First-principles data

| Formula | Symmetry | System | Theory | Remark | Result |
|---|---|---|---|---|---|
| InNiBi | F-43m | - | HSEsol | - | electronic DOS in a window of about ±0.4 eV centered on the Fermi energy 0.367 states/eV per atom; max. Γ phonon freq. (computed cell) 164.5 cm^-1 |
| La3Cd2Sn2 | Immm | - | MS2 | - | electronic DOS in a window of about ±0.4 eV centered on the Fermi energy 0.861 states/eV per atom |
| Ti3InC2 | P63/mmc | - | HSE06 | - | electronic DOS in a window of about ±0.4 eV centered on the Fermi energy 0.221 states/eV per atom |
| Hf2Nb2NiPd | P4mm | - | HISS | - | electronic DOS in a window of about ±0.4 eV centered on the Fermi energy 0.610 states/eV per atom |
| Y4AsBiSb2 | Cmmm | - | HSE06 | - | electronic DOS in a window of about ±0.4 eV centered on the Fermi energy 0.105 states/eV per atom; max. Γ phonon freq. (computed cell) 193.3 cm^-1; ΔH_mix relative to Y4AsSb3 (Cmmm) and Y4AsBi3 (Cmmm) -6.294 meV per atom |
| Nb5W | C2/m | - | revTPSS | - | electronic DOS in a window of about ±0.4 eV centered on the Fermi energy 1.215 states/eV per atom |
| nickel sulphide | Fm-3m | - | HISS | doubtful: a missing or small moment may come from starting with too little spin, or none | electronic DOS in a window of about ±0.4 eV centered on the Fermi energy 0.469 states/eV per atom; max. Γ phonon freq. (computed cell) 316.2 cm^-1 |
| Fe3GaZn2 | P6/mmm | - | BEEF-vdW | not the ground state | electronic DOS in a window of about ±0.4 eV centered on the Fermi energy 1.035 states/eV per atom; largest on-site spin moment 2.249 Bohr magnetons |
| Ge9Sn5 | R3m | - | LDA | - | electronic DOS in a window of about ±0.4 eV centered on the Fermi energy 0.089 states/eV per atom |
| In3GaPSb3 | Amm2 | - | SCAN+rVV10 | - | electronic DOS in a window of about ±0.4 eV centered on the Fermi energy 0.108 states/eV per atom |
| MgPtIn | F-43m | - | r2SCAN | - | electronic DOS in a window of about ±0.4 eV centered on the Fermi energy 0.413 states/eV per atom |
| Zr3AlCN | P-3m1 | - | HSE06 | - | electronic DOS in a window of about ±0.4 eV centered on the Fermi energy 0.312 states/eV per atom |
| SrLaPd2As2 | C2/m | - | AM05 | - | electronic DOS in a window of about ±0.4 eV centered on the Fermi energy 0.373 states/eV per atom |
| Sb5AsP6 | P31m | - | rVV10 | - | electronic DOS in a window of about ±0.4 eV centered on the Fermi energy 0.184 states/eV per atom; shear modulus (VRH average) 15.37 GPa; VRH Young's modulus 38.16 GPa; max. Γ phonon freq. (computed cell) 343.6 cm^-1; ΔH_mix relative to AsP (P-3m1) and SbP (P-3m1) 5.248 meV per atom; Poisson's ratio (Hill) 0.241 |
| V3Mo3Al2C4 | P-3m1 | keeping the Ta3Mo3Al2C4 lattice | r2SCAN | - | electronic DOS in a window of about ±0.4 eV centered on the Fermi energy 0.728 states/eV per atom |
| HfFeS2 | P-31m | - | rSCAN | not the ground state | electronic DOS in a window of about ±0.4 eV centered on the Fermi energy 0.623 states/eV per atom; spin polarization near the Fermi level -29.63 %; largest on-site spin moment 2.964 Bohr magnetons |
| NaLiScMnSe4 | P2/m | - | LDA | - | electronic DOS in a window of about ±0.4 eV centered on the Fermi energy 0.242 states/eV per atom; spin polarization near the Fermi level 82.20 %; largest on-site spin moment 3.673 Bohr magnetons |
| Hf2Mo3VC6 | P3m1 | keeping the Hf2Ta3VC6 lattice | HSE06 | - | electronic DOS in a window of about ±0.4 eV centered on the Fermi energy 0.339 states/eV per atom |
| niobium(IV) sulfide | C2/m | - | rev-vdW-DF2 | - | electronic DOS in a window of about ±0.4 eV centered on the Fermi energy 0.523 states/eV per atom |
| SrTaP2O8 | C2/m | biaxial ε∥ = +2%, (001) plane | r2SCAN | - | electronic DOS in a window of about ±0.4 eV centered on the Fermi energy 0.313 states/eV per atom; ΔE vs. the undeformed cell 2.936 meV per atom; half-trace of the in-plane stress tensor (compression negative) 1.724 GPa |
| MgAgF4 | P21/c | - | PBEsol+SOC | - | electronic DOS in a window of about ±0.4 eV centered on the Fermi energy 0.343 states/eV per atom |
| InAl2PSb2 | Cm | - | optB88-vdW | - | electronic DOS in a window of about ±0.4 eV centered on the Fermi energy 0.062 states/eV per atom |
| Al2Nb4MoW5 | Cm | - | r2SCAN | - | electronic DOS in a window of about ±0.4 eV centered on the Fermi energy 0.685 states/eV per atom; shear modulus (VRH average) 68.55 GPa; VRH Young's modulus 186.6 GPa; max. Γ phonon freq. (computed cell) 334.6 cm^-1; ΔH_mix relative to AlNb2Mo3 (Cmmm) and AlNb2W3 (Cmmm) 4.822 meV per atom; Poisson's ratio (Hill) 0.361 |
| Nb6C2ON3 | Cm | - | MS-PBEl | - | electronic DOS in a window of about ±0.4 eV centered on the Fermi energy 0.150 states/eV per atom |